First-principles data

* MgInAl [C2/m]: r2SCAN calculated band gap 0.00 eV
* B2 H4 O4 [P21/c, monoclinic]: r²SCAN+rVV10 electron mass (at 3° from a) 1.1 m_e, electron mass (along b) 1.5 m_e, electron mass (at 3° from the normal to the ab plane) 2.5 m_e